Formula & System & Theory & Bader charge on the reacting Re atom in the transition state [e] & Bader charge on the reacting F atom in the transition state [e] \\
\hline
α-cristobalite SiO$_{2}$(101) surface with a single-silanol density of 4.9 nm⁻² & reaction O-H* + ReF6 → O-ReF5* + HF (first ligand exchange), surface cell area 1.63 nm² & r2SCAN+rVV10 & 3.21 & -0.64 \\